Computed values

- WC-type NbN, Cr-on-Nb substitution, 1 in every 18 substituted: MACE-MPA-0 (machine-learned potential) substitution energy 1.86 eV